DFT results

| compound | system | method | remark | result |
|---|---|---|---|---|
| Si(100)-(2×1) surface made up of H–Si–Si–NH2 dimers with all NH2 groups on one side of the row | band of the Si-N stretch of NH2 bonded to Si (mixed with the motion of the slab's own bonds; 4 modes per cell), cell area 1.2 nm² | r2SCAN+rVV10 | - | mean length of the stretching bonds 1.744 Å; Cartesian force constant between the bond's two atoms (along the bond) 19.9 eV/Å²; share of the named motion in the band 73 % |
| (101) surface of α-cristobalite SiO2 with 4.9 Q³ silanols/nm² | band of the O-H stretch of weakly hydrogen-bonded OH bonded to Si (one mode per cell) at the reacting site after the step O-HfCl3* + H2S → O-HfCl2(SH)* + HCl (earlier: HfCl4 binds at O-H and loses Cl as HCl), cell area 1.6 nm² | r2SCAN+rVV10 | the product may have lower forms | mean length of the stretching bonds 0.980 Å; Cartesian force constant between the bond's two atoms (along the bond) 40.0 eV/Å²; hydrogen-bond length from H to S 2.23 Å |